Q: What does HSE06 hybrid DFT give for CsFe2SnCl8 [C2/m]?
A: The calculated bandgap is 0.56 eV.

Q: What does GW (G0W0@HSE06) give for monoclinic SnGeTe₂ [#6]?
A: The calculated bandgap is 0.33 eV.